Calculated properties

[r²SCAN+rVV10] amorphous 69.8HfO₂·26TiO₂·4.2Ta₂O₅ (remark: a learned potential made the glass): electronic dielectric constant = 4.60, static dielectric constant = 21.1
[r²SCAN+rVV10] amorphous 46.8SnO₂·31.9ZnO·14.9SiO₂·6.4In₂O₃ (remark: a learned potential made the glass): electronic dielectric constant = 3.92, static dielectric constant = 13.3
[r²SCAN+rVV10] amorphous 63.7Y₂O₃·13.3Al₂O₃·23HfO₂ (remark: a learned potential made the glass): electronic dielectric constant = 3.84, static dielectric constant = 18.1
[r²SCAN+rVV10] amorphous 82SiO₂·12.4Al₂O₃·5.6CaO (remark: a learned potential made the glass): electronic dielectric constant = 2.29, static dielectric constant = 5.00